formula & space group & system & method & remark & result \\
\hline
Ga1 Ti2 & P6₃/mmc & - & GGA-PBE & - & electronic DOS in a window of about ±0.4 eV centered on the Fermi energy 1.078 states/eV per atom \\
Li5 N2 Sc1 Te1 & P4/mmm & - & optB88-vdW & doubtful & electronic DOS in a window of about ±0.4 eV centered on the Fermi energy 0.069 states/eV per atom \\
Nb1 Si4 Ti3 & Pmmm & - & GGA-PBE & - & electronic DOS in a window of about ±0.4 eV centered on the Fermi energy 0.618 states/eV per atom \\
Mo1 N2 Ti1 & P6̄m2 & neutral vacant Mo site, 36-atom simulation cell & GGA-PBE & - & electronic DOS in a window of about ±0.4 eV centered on the Fermi energy 0.456 states/eV per atom \\
C2 Si1 V1 & P3m1 & Ga at the Si position (site 2 of 2), 1 out of 8 & r2SCAN+SOC & doubtful: the average over energy may be far from the value at the Fermi level itself, and can even change the other way & electronic DOS in a window of about ±0.4 eV centered on the Fermi energy 0.366 states/eV per atom \\
Ag1 In2 Li2 & R3m & neutral antisite Li on the Ag sublattice, 35-atom simulation cell & PBE+D3 & - & electronic DOS in a window of about ±0.4 eV centered on the Fermi energy 0.219 states/eV per atom \\
SiC (silicon carbide) & Cm & - & r²SCAN & doubtful & electronic DOS in a window of about ±0.4 eV centered on the Fermi energy 0.116 states/eV per atom \\
Al2 Ti1 & I4₁/amd & Fe at the Al position (next to 6 Al and 6 Ti), 1 out of 16 & LDA & - & electronic DOS in a window of about ±0.4 eV centered on the Fermi energy 0.527 states/eV per atom \\
hexagonal close-packed strontium & - & - & r²SCAN & doubtful & electronic DOS in a window of about ±0.4 eV centered on the Fermi energy 1.326 states/eV per atom \\
Ni1 Si1 Ta1 & F4̄3m & neutral antisite Ni on the Ta sublattice, 24-atom simulation cell & GGA-PBEsol & - & electronic DOS in a window of about ±0.4 eV centered on the Fermi energy 0.519 states/eV per atom \\
pyrite-type silicon diphosphide & - & Ge at the Si position, 1 out of 8 & r²SCAN & - & electronic DOS in a window of about ±0.4 eV centered on the Fermi energy 0.115 states/eV per atom \\
Co3 Ni2 Si10 & C2/m & neutral vacant Si site (site 3 of 5), 45-atom simulation cell & AM05 & - & electronic DOS in a window of about ±0.4 eV centered on the Fermi energy 0.292 states/eV per atom \\
Hf2 Se4 Te2 Zr1 & C2/m & Sb at the Se position (next to 2 Hf and 1 Zr), 25% Sb doping & PBE+D3(BJ) & - & electronic DOS in a window of about ±0.4 eV centered on the Fermi energy 0.366 states/eV per atom \\
Ti2CN & R-3m & neutral O interstitial, 28-atom cell & GGA-PBE & - & electronic DOS in a window of about ±0.4 eV centered on the Fermi energy 0.311 states/eV per atom \\
Nb1 S2 Se6 Ta1 W2 & Pm & - & GFN1-xTB (tight binding) & - & electronic DOS in a window of about ±0.4 eV centered on the Fermi energy 0.494 states/eV per atom; energy relative to the composition-weighted average of TaNbW₂Se₈ and TaNbW₂S₈ in their Pmm2 forms -17.50 meV atom⁻¹ \\
SnTe₂ (tin ditelluride) & I4₁/amd & - & r2SCAN+rVV10 & - & electronic DOS in a window of about ±0.4 eV centered on the Fermi energy 0.535 states/eV per atom \\